| formula | symmetry | method | remark | mixing enthalpy with respect to F-43m InSnBi and F-43m InSnSb [meV/atom] |
|---|---|---|---|---|
| In4Sn4Bi3Sb | P-43m | HSE06 | doubtful: it includes the strain energy of another functional's geometry | -0.634 |